{"compound": "HfZrN", "space_group": "P-3m1", "system": "neutral N vacancy", "method": "r²SCAN", "total magnetic moment change ΔM upon vacancy formation [μ_B]": 0.00}
{"compound": "Sr2PdCu", "space_group": "P2_1/m", "system": "neutral Sr vacancy", "method": "r²SCAN+rVV10", "total magnetic moment change ΔM upon vacancy formation [μ_B]": 0.00}
{"compound": "Be2GeO4", "space_group": "R-3", "system": "neutral O vacancy", "method": "r²SCAN", "total magnetic moment change ΔM upon vacancy formation [μ_B]": 0.00}
{"compound": "CuHf6N4", "space_group": "R-3m", "system": "neutral N vacancy", "method": "r²SCAN", "total magnetic moment change ΔM upon vacancy formation [μ_B]": 0.00}
{"compound": "HgMoO4", "space_group": "I4_1/a", "system": "neutral O vacancy", "method": "HSE", "total magnetic moment change ΔM upon vacancy formation [μ_B]": 0.00}
{"compound": "Ca3Pd2Zn9", "space_group": "Immm", "system": "neutral Zn vacancy", "method": "r²SCAN", "total magnetic moment change ΔM upon vacancy formation [μ_B]": 0.00}
{"compound": "monoclinic NiWO4", "system": "neutral O vacancy", "method": "r²SCAN", "total magnetic moment change ΔM upon vacancy formation [μ_B]": 0.00}
{"compound": "Cd3ZnS4", "space_group": "P-43m", "system": "neutral Zn vacancy", "method": "r²SCAN", "total magnetic moment change ΔM upon vacancy formation [μ_B]": 0.00}
{"compound": "Na2MoO4", "space_group": "Fd-3m", "system": "neutral O vacancy", "method": "HSE", "total magnetic moment change ΔM upon vacancy formation [μ_B]": 0.00}
{"compound": "Ba2CdAs2", "space_group": "Cmc2_1", "system": "neutral Cd vacancy", "method": "r²SCAN+rVV10", "total magnetic moment change ΔM upon vacancy formation [μ_B]": 0.00}
{"compound": "Rb2TeCl4", "space_group": "P4/mmm", "system": "neutral Te vacancy", "method": "r²SCAN+rVV10", "total magnetic moment change ΔM upon vacancy formation [μ_B]": 0.00}
{"compound": "orthorhombic GeS", "space_group": "Pnma", "system": "neutral Ge vacancy", "method": "r²SCAN+rVV10", "total magnetic moment change ΔM upon vacancy formation [μ_B]": 0.00}
{"compound": "Mg2NiO3", "space_group": "C2/m", "system": "neutral O vacancy", "method": "r²SCAN+U", "total magnetic moment change ΔM upon vacancy formation [μ_B]": 0.00}
{"compound": "Cr(SO4)F", "space_group": "C2/c", "system": "neutral O vacancy", "method": "r²SCAN+U", "total magnetic moment change ΔM upon vacancy formation [μ_B]": 0.00}
{"compound": "Tl4HgI6", "space_group": "P4/mnc", "system": "neutral I vacancy", "method": "r²SCAN+rVV10", "total magnetic moment change ΔM upon vacancy formation [μ_B]": 1}
{"compound": "CdIn4As4S", "space_group": "R3m", "system": "neutral S vacancy", "method": "r²SCAN+rVV10", "total magnetic moment change ΔM upon vacancy formation [μ_B]": 0.00}